formula & space group & case & functional & remark & result \\
\hline
Hg₂SiS₄ & I-4, No. 82 & S_Hg⁰ (site 2 of 2), 35-atom supercell & GGA-PBEsol & - & average displacement of first-nearest-neighbor atoms away from the defect site 0.036 Å; maximum atomic displacement in the host lattice 0.508 Å \\
Zr4GaSb & P4/mcc & - & r²SCAN & - & a 6.766 Å; cell parameter along the c axis 5.650 Å \\
(010)-oriented La₃Al₄Ge₂ surface & C2/m, No. 12 & 4.3 Å slab & rev-vdW-DF2 & - & E_vac − EF 3.15 eV \\
(110)-oriented PdNiIn₂ surface & Fm-3m, No. 225 & 4.5 Å slab & DFT-LDA & doubtful: it includes the strain energy of another functional's geometry & surface energy γ 1.30 J/m² \\
IrRhNi₂Al₄ & P4/mmm, No. 123 & - & r²SCAN & - & formation enthalpy -0.87 eV/atom \\
(010)-oriented La₅AuSn₂ surface & Pbam, No. 55 & 12.8 Å slab & HSE & - & average DOS within approximately ±0.2 eV of the Fermi level 0.450 states/eV per atom \\
In₄Ga₂As₃Sb₃ & P3m1, No. 156 & Pb_In (site 4 of 4), substituted fraction x = 1/12 & r²SCAN+rVV10+SOC & - & calculated ε(lowest unoccupied) − ε(highest occupied) 0.000 eV \\
(100)-oriented HfTa₂N surface & P4/nmm, No. 129 & 6.5 Å slab & HSE & - & E_vac − EF 3.79 eV \\
TaSn₃S₈ & P2/m, No. 10 & V_S⁰ (site 4 of 4), 24-atom supercell & r²SCAN+rVV10 & - & average DOS within approximately ±0.4 eV of the Fermi level 0.241 states/eV per atom \\
(001)-oriented Fe₂PdNi₆ surface & C2/m, No. 12 & 7.1 Å slab & r²SCAN & - & calculated electronic band gap 0.00 eV \\
Li₂AgMnCl₆ & P1, No. 1 & - & r²SCAN & - & formation enthalpy -1.49 eV/atom \\
Ir₃Ni & - & (100) film, t ≈ 8 Å, outermost Ir atoms replaced with Pt & r²SCAN & - & magnetization M 0.28 Bohr magnetons per atom \\
TiSnPt2S8 & P3m1 & neutral Pt vacancy (site 2 of 2), 36-atom cell, from the pure elements & HSE & doubtful: it includes the strain energy of another functional's geometry & E_f 6.04 eV \\
rock-salt ZrC & Fm-3m & Nb substituting for Zr, 1 in 16 & r²SCAN & - & a 4.695 Å; average of the 6 shortest interatomic distances from the doping site 2.298 Å; volume change per atom -1.023 % \\
Ti2CSb & R-3m & neutral O interstitial, 28-atom cell & r²SCAN & - & average DOS within approximately ±0.4 eV of the Fermi level 0.667 states/eV per atom \\
PtAg₃ & - & (11-20) film, around 8 Å thick, {110} surface in the parent cubic setting, substitutional Au on the outermost Ag sites & HSEsol & - & calculated electronic band gap 0.00 eV \\
Ti₂PBi & P6₃/mmc, No. 194 & P_Bi⁰, 32-atom supercell & r²SCAN+D3(BJ)+SOC & - & average DOS within approximately ±0.4 eV of the Fermi level 0.562 states/eV per atom \\
(100)-oriented CoAl₃ surface & P4₂/mnm, No. 136 & 12.4 Å slab & OFR2 & - & E_vac − EF 4.23 eV \\
RuRh₅Pd₂ & I4/mmm, No. 139 & - & r²SCAN & - & average DOS within approximately ±0.4 eV of the Fermi level 1.259 states/eV per atom \\
Sr₄RhAg₂ & - & (110) film, film thickness ~13 Å, plane indexed on the ordered lattice, Na replacing the outermost Sr atoms & GGA-PBEsol & - & E_vac − EF 2.77 eV \\
ZrS₂Br₂ & - & V_S⁰ (site 1 of 2) in a sheet, 30-atom supercell & HISS & doubtful & electron affinity 4.37 eV \\
ZrCo2P2 & I4/mmm & (100) surface, 5.5 Å film & GGA-PBEsol & - & average DOS within approximately ±0.2 eV of the Fermi level 0.785 states/eV per atom; maximum local spin moment 0.000 Bohr magnetons \\
Ta₆CrGa & Pm-3, No. 200 & - & r²SCAN & - & bulk modulus B0 190 GPa \\
(11-20)-oriented HgZn₂S₂Se surface & P3m1, No. 156 & 6.0 Å slab & r²SCAN & - & electron affinity 4.05 eV \\
BeTe & R-3m, No. 166 & Bi_Te, substituted fraction x = 1/26 & r²SCAN+D4+SOC & doubtful: it includes the strain energy of another functional's geometry & ΔE_sub 2.08 eV \\
ZrCuGa & P-6m2 & Hf substituting for Zr (site 1 of 2), 1 in 12 & r²SCAN & - & ΔE_sub 0.15 eV \\
SiTe & Cmc21 & - & r²SCAN+D3(BJ) & - & a 3.840 Å; unit-cell edge length b 14.68 Å; cell parameter along the c axis 4.062 Å \\
(11-20)-oriented MgLa₂MnO₆ surface & R-3, No. 148 & 8.2 Å slab & GGA-PBEsol & - & surface energy γ 1.22 J/m² \\
rock-salt CdSe & - & Gd_Cd, substituted fraction x = 1/16 & r²SCAN & - & average DOS within approximately ±0.4 eV of the Fermi level 0.067 states/eV per atom; electron spin polarization in an energy window around EF -3.26 %; net μ_spin per cell 7.008 Bohr magnetons; maximum local spin moment 6.760 Bohr magnetons \\
MoP & P3m1, No. 156 & Nb_Mo, substituted fraction x = 1/18 & GGA-PBEsol & - & average DOS within approximately ±0.4 eV of the Fermi level 0.414 states/eV per atom \\
Ag2CuPS4 & I-4 & (100) surface, 13.8 Å film & HSE03 & - & calculated electronic band gap 2.40 eV \\
(010)-oriented BaAgF₆ surface & C2/m, No. 12 & 7.7 Å slab & r²SCAN & - & average DOS within approximately ±0.2 eV of the Fermi level 0.365 states/eV per atom \\